{"compound": "Pnma Rh2Si(010) with 7.5 O atoms per nm², deposited at random and annealed", "system": "sample-averaged (N = 2), 80 Å² surface area per cell", "method": "r²SCAN + Boltzmann transport", "remark": "this method missed its lab check on pure metals; a wider cell would probably scatter more", "1 - p (0 for a specular surface)": 0.633, "dρ/d(1/t) per surface in the thick-film limit, averaged over transport directions [μΩ cm nm]": 14.87, "Δρ·d per surface, thick-film limit, I ∥ [100] [μΩ cm nm]": 19.79, "Δρ·d per surface, thick-film limit, I ∥ [001] [μΩ cm nm]": 9.95}